Crystal, Symmetry, System, experimental value, Theory, Remark, Result
Al2AgCo, "P4/mmm, No. 123", "point defect Zn_Al, 1 in 16", -, GGA-PBEsol, -, electronic density of states near the Fermi level (within about 0.4 eV) 0.385 states/eV per atom; spin polarisation in the vicinity of the Fermi level 7.90 %; M_tot per cell 3.798 μB; maximum atom-resolved spin moment 0.512 μB
Pt3SnS2Se6, "P2/m, No. 10", -, -, PBE+D3(BJ), -, electronic density of states near the Fermi level (within about 0.4 eV) 0.149 states/eV per atom
TiBr3, -, nanosheet, -, GGA-PBEsol, -, WF 4.92 eV
Al3BN4, -, sheet, -, PET-OMat-S (machine-learned potential), -, average in-plane Young's modulus of the sheet 130.8 N/m
Nb, Im-3m, "(110) surface, 9.3 Å film", -, GGA-PBE, -, electronic density of states near the Fermi level (within about 0.2 eV) 1.338 states/eV per atom
zinc-blende InP, -, -, band gap 1.35 eV (300 K), PBE+D4, -, calculated bandgap 0.63 eV
ordered Ta0.25Nb0.75P, "Pmm2, No. 25", under -1.2% of biaxial strain in the (010) plane ({100} on the underlying tetragonal axes), -, r²SCAN, "doubtful: the average over energy may be far from the value at the Fermi level itself, and can even change the other way", electronic density of states near the Fermi level (within about 0.4 eV) 0.189 states/eV per atom
MnHfGe, "P-62m, No. 189", "(10-10) surface plane, 5.7 Å film", -, r²SCAN, doubtful, WF 3.72 eV
SnSSe, "P3m1, No. 156", -, -, optB88-vdW, -, atomic volume 25.6 Å^3/atom
ordered Ga0.2Al0.8P, "Imm2, No. 44", -, -, PBEsol+D3(BJ), -, calculated minimum direct band gap 1.497 eV
HfTi3O8, C222, "V substituting for Ti (site 2 of 2), 1 in 9", -, DFT-LDA, -, "lattice constant a 5.357 angstrom; unit-cell parameter b 9.723 angstrom; unit cell dimension c 5.365 angstrom; ⟨dNN⟩ (dopant site, 6-fold coordination) 1.909 angstrom; relative change in mean atomic volume -0.514 %"
NbBiNaKO6, "F-43m, No. 216", -, -, revTPSS, -, formation energy from the elements -1.71 eV/atom
Cd2Au3, "C2/m, No. 12", "(001) surface plane, 14.2 Å film", -, PET-OMat-S (machine-learned potential), -, surface energy 0.66 J/m^2
BiMg3, "Pm-3m, No. 221", "(111) surface plane, 13.2 Å film", -, GGA-PBEsol, -, WF 3.66 eV
ZnSiO3, "C2/m, No. 12", -, -, GGA-PBEsol, -, lattice constant a 12.20 angstrom; unit-cell parameter b 2.822 angstrom; unit cell dimension c 5.727 angstrom
NiGe, -, "film, in (100) orientation,, about 8 Å thick, with Si for the outermost Ge", -, GGA-PBEsol, -, mean NN distance 2.308 angstrom; z_max − z_min of the atomic positions 6.842 angstrom; separation between a replacement atom and the closest atom in the rest of the thin film 2.283 angstrom
half-Heusler PtHfGe, "F-43m, No. 216", -, -, HSE06@PBE, -, calculated minimum direct band gap 2.018 eV
HgPdCs2I5Cl, "Fmm2, No. 42", -, -, revTPSS, doubtful: it includes the strain energy of another functional's geometry, formation energy from the elements -0.94 eV/atom
MoSi4C5, P3m1, "neutral C vacancy (site 3 of 5), 40-atom cell, from the pure elements", -, MACE-MPA-0 (machine-learned potential), -, formation energy E_f 3.07 eV
MgHgSe2, P3m1, -, -, MACE-MPA-0 (machine-learned potential), -, formation energy from the elements -0.73 eV/atom
Pb2GaHg2Pt, "R-3m, No. 166", "point defect Ir_Pt, 1 in 4", -, r2SCAN+rVV10, doubtful: it includes the strain energy of another functional's geometry, ΔE_sub 1.10 eV
SnSi3Ge4, P-4m2, "neutral Si vacancy (site 2 of 2), 32-atom cell", -, GGA-PBE, -, mean radial shift ⟨Δr⟩ of the defect's first neighbours (negative if inward) -0.239 angstrom; largest atomic shift in the host crystal 0.266 angstrom
ordered Sn0.5Si0.5O2, "Cmmm, No. 65", "(010) surface plane, 16.3 Å film", -, MACE-MPA-0 (machine-learned potential), -, surface energy 1.13 J/m^2
PtLi, -, "film, in (11-20) orientation,, about 8 Å thick", -, GGA-PBE, -, WF 3.82 eV
β-Li2SO4, P21/c, -, -, HSE06@PBE, -, calculated minimum direct band gap 8.156 eV
BiSbSe3, R3m, -, -, r2SCAN+D4, -, calculated minimum direct band gap 0.149 eV
PdAu, R-3m, "neutral Pd vacancy, 32-atom cell, Au-rich", -, GGA-PBE, doubtful: it includes the strain energy of another functional's geometry, formation energy E_f 1.09 eV
rhombohedral Bi, R-3m, "(10-11) surface, 18.9 Å film", -, GGA-PBE, -, electronic density of states near the Fermi level (within about 0.2 eV) 0.235 states/eV per atom
RbFe2As2, I4/mmm, "(101) surface, 10.7 Å film", -, GGA-PBEsol, -, magnetic moment per atom 0.48 μB per atom
Al4Fe2Be5, "C2/m, No. 12", "point defect Zn_Be (site 3 of 3), 1 in 15", -, rSCAN, doubtful: it includes the strain energy of another functional's geometry, ΔE_sub 0.79 eV
wurtzite MgS, "P6_3mc, No. 186", "(10-10) surface plane, 7.0 Å film", -, LAK, -, surface energy 0.65 J/m^2
Li2VMoO4, C2/m, "(010) surface, 6.9 Å film", -, GGA-PBEsol, -, calculated bandgap 0.00 eV